Task: estimate the r²SCAN result for tetragonal Hf₂ZrNb in P4/mmm.
Answer: σ_abs/V for a small spherical nanoparticle in water at λ = 400–700 nm 21 μm²/μm³ and σ_abs/V for a small spherical nanoparticle in water at λ = 700–1350 nm 3.9 μm²/μm³

Task: estimate the r2SCAN shifted to the HSE06 gap result for orthorhombic CuMoO₄ in Cmcm.
Answer: index of refraction along a at a wavelength of 589 nm 2.07, refractive index nb at 589 nm 2.04 and real part of the refractive index for E ∥ c at 589 nm 2.15

Task: estimate the r²SCAN result for monoclinic Sc₂CrC₂ in C2/m.
Answer: main component Vzz of the EFG tensor at Cr -11.8 ×10²¹ V/m², asymmetry parameter of the electric field gradient at Cr 0.96, magnitude of the Cr quadrupole coupling constant 42.9 MHz and highest nuclear quadrupole resonance frequency of chromium 24.5 MHz

Task: estimate the r2SCAN+rVV10 result for monoclinic Bi₂AuSe₂ in P2₁/m.
Answer: L* value 77, redness (a*) 0.00, CIE b* -3 and C*ab 3

Q: What does r2SCAN+rVV10 give for rhombohedral RbLaSeS in R3m?
A: The effective mass of electrons in the (001) plane is 0.66 m0 and the electron mass parallel to the c-axis is 0.69 m0.

Q: What does r²SCAN give for cubic Ba₂RhSbO₆ in Fm3̄m?
A: The E_f is -2.08 eV/atom.

Task: estimate the r2SCAN+U result for NaGeWO5 in C2/c.
Answer: E_f -2.08 eV/atom

Q: What does r²SCAN give for monoclinic CsCrUO₆(OH)·H₂O in P2₁/c?
A: The hole band mass in a direction inclined at 6° to [100] is 14 m0, the hole effective mass along [010] is 18 m0 and the hole effective mass at 6 degrees from the direction perpendicular to the ab plane is 22 m0.